DFT results

hydrogen-terminated silicon (100) in the 2×1 reconstruction (one H at each end of every dimer), recoil ejection of SiH from the surface, kick 25° from the outward normal at a random open azimuth to the group SiH as a whole, which has 3 Si-Si bonds to the surface and whose Si lies 1.39 Å below the highest atom, 1.18 nm² cell at 0 K by r2SCAN molecular dynamics (remark: this method missed its lab check on differences between elements' cohesive energies) -> recoil energy threshold 9.19 eV, ratio of threshold recoil energy to frozen-atom removal energy 1.30